Simulation summary

[r2SCAN] BaIrBi [P213]: net magnetization = 0.00 μB per atom
[r²SCAN+rVV10] La3WN5 [I4/mcm]: net magnetization = 0.00 μB per atom